Task: estimate the Boltzmann equation in r2SCAN+U result for FeO [I-4m2] (temperature: 300).
Answer: mode-averaged phonon linewidth normalized by frequency at 300 K in r2SCAN with a Hubbard U correction 3.7 % and coherence fraction κC/κL at 300 K (r2SCAN+U, BTE) 1.65 %

Q: What does Boltzmann equation in r2SCAN+U give for Ag2Zn2Fe(PO4)3 [P21]?
A: The mode-averaged phonon linewidth normalized by frequency at 300 K in r2SCAN with a Hubbard U correction is 14.0 %.

Task: estimate the Boltzmann equation in r2SCAN+U result for ZnNi₂SeO₆ [R3̄, no. 148] (temperature: 300).
Answer: mode-averaged phonon linewidth normalized by frequency at 300 K in r2SCAN with a Hubbard U correction 1.9 % and coherence fraction κC/κL at 300 K (r2SCAN+U, BTE) 5.34 %

Task: estimate the Boltzmann equation in r2SCAN+U result for Cu₂AsO₄ [P1̄, no. 2] (temperature: 300).
Answer: mode-averaged phonon linewidth normalized by frequency at 300 K in r2SCAN with a Hubbard U correction 6.4 % and r2SCAN+U coherence fraction κC/(κP + κC) at 300 K 49 %

Q: What does Boltzmann equation in r2SCAN+U give for SrNi₇Al₆O₁₈ [P1̄, no. 2] (temperature: 300)?
A: The mode-averaged phonon linewidth normalized by frequency at 300 K in r2SCAN with a Hubbard U correction is 1.7 % and the coherence fraction κC/κL at 300 K (r2SCAN+U, BTE) is 15.32 %.

Task: estimate the Boltzmann equation in r2SCAN+U result for TlAlTiSiO₆ [I4₁/a, no. 88] (temperature: 300).
Answer: mode-averaged phonon linewidth normalized by frequency at 300 K in r2SCAN with a Hubbard U correction 11.1 %

Task: estimate the Boltzmann equation in r2SCAN+U result for ZnNi₁₇O₁₈(SeO₃)₂ [R3̄m, no. 166] (temperature: 300).
Answer: mode-averaged phonon linewidth normalized by frequency at 300 K in r2SCAN with a Hubbard U correction 1.6 % and coherence fraction κC/κL at 300 K (r2SCAN+U, BTE) 7.09 %